[r²SCAN] BaMg2Ag3 (Cmcm): absorption cross section per unit volume of a small sphere in water from 400 to 700 nm = 29 μm²/μm³, absorption cross section per unit volume of a small sphere in water from 700 to 1350 nm = 3.7 μm²/μm³
[r²SCAN+rVV10] BaYAuSe3 (C2/m): ⟨V_Bader⟩(Ba) = 26.1 Å³, ⟨V_Bader⟩(Y) = 15.1 Å³, ⟨V_Bader⟩(Au) = 26.3 Å³, ⟨V_Bader⟩(Se) = 31.7 Å³
[HSE] Cs2CeCu2Se4 (C2/m): theoretical VBM–CBM gap = 1.13 eV
[r²SCAN+rVV10] RbAuH2F8 (C2/m): splitting of the top two valence bands = 0.14 eV
[HSE] Rb3CePa2Te6 (C2/m): theoretical VBM–CBM gap = 0.00 eV
[r²SCAN] KNaPrNbO5 (P4/nmm): number of 2p electrons per oxygen atom in filled states = 4.9, VBM-referenced center of mass of the occupied O 2p partial DOS = -1.91 eV
[r²SCAN] Ba4GdTc3O12 (C2/m): theoretical VBM–CBM gap = 0.00 eV
[r²SCAN+rVV10] BiXeF7 (P21/c): E_hull = 51 meV per atom, cohesive energy = 2.54 eV per atom, density = 5.20 g/cm3, formation energy per atom including spin-orbit coupling = -1.516 eV per atom
[r²SCAN+rVV10] BaMgGeSe4 (P2_1/m): cell volume per atom = 27.5 Å3/atom
[r²SCAN] monoclinic erbium oxyhydroxide: m_e* (DOS) = 0.45 mₑ, N_c at 300 K = 7.7e+18 cm^-3, ΔE to next CB = 0.56 eV, effective hole mass = 1.5 mₑ, hole DOS effective mass = 2.4 mₑ, valence band effective density of states N_v at 300 K = 9.4e+19 cm^-3
[r²SCAN] Mg2Sb (P4/nmm): bare intraband plasma frequency ħω_p = 5.34 eV, lowest bare plasma energy over all polarisations = 3.85 eV, lowest bulk plasmon energy = 13.26 eV, opaque-surface solar absorptance α_sol = 46 %, VLT (10 nm film) = 33 %, width of the photon-energy range with hyperbolic dispersion = 0.00 eV
[r²SCAN] Ba2Pt6SiP (R-3m): average interband ε₂ between 800 and 2500 nm = 28